DFT results

Formula	Symmetry	Method	Computed energy band gap [eV]	observed
CsBaVS4	P21/m	GGA-PBE	1.64	-
anti-Ruddlesden-Popper Na4OI2	-	HSE06 hybrid DFT	3.66	-
CaGaSi	P-6m2	r2SCAN meta-GGA	0.00	CaGaSi (phase not stated): band gap 0 eV (a metal, no gap)
ordered PdIBr0.5Cl0.5	P1	HSE06 hybrid DFT	1.35	-